{"formula": "the Ru adatom on hcp Ru(11-20)", "case": "ideal cut", "xc": "GGA-PBEsol", "remark": "not checked against measurements; uses lower magnetic states in which it wasn't relaxed; this ideal face wouldn't be stable in equilibrium", "formation energy E_f, bulk reference [eV]": 0.13}
{"formula": "Cl occupying the oxygen site in underdense a-InGaZnO4 (ρ = 4.75 g cm⁻³)", "case": "O site originally coordinated by Zn (2.06 Å) and two In (2.07, 2.09 Å), EF at the CBM, referenced to ½Cl2 and ½O2", "xc": "DD-PBE0", "remark": "a learned potential made the glass; not checked against measurements; one site in one model", "E_f (q = +1) [eV]": 1.41}
{"formula": "Rh(111) with adsorbed CH3CH2CH2", "xc": "RPBE//rev-vdW-DF2", "remark": "the same calculation in rev-vdW-DF2 missed its lab check", "formation energy relative to CH4(g) and H2(g) [eV]": 2.77}
{"formula": "MoBr2 adsorbed on Mo(110) precovered with 23.2 B per nm²", "case": "1.12 nm² cell", "xc": "optB88-vdW//rev-vdW-DF2", "remark": "the same calculation in rev-vdW-DF2 missed its lab check on clean surfaces", "formation energy referenced to solid Mo and gas-phase HBr and H2 [eV]": -3.77, "change in adsorption energy relative to the clean surface (positive = weaker binding) [eV]": -0.36}